Computed values

According to r2SCAN, tetragonal CuHo5S4(310) surface (I4/m) has a surface energy of 0.84 J/m2. According to r²SCAN's bands fitted to HSE06's (with spin-orbit coupling), triclinic In3AsSe6 (P-1) has an E_CBM − E_VBM of the bands used (HSE06+SOC) of 1.40 eV.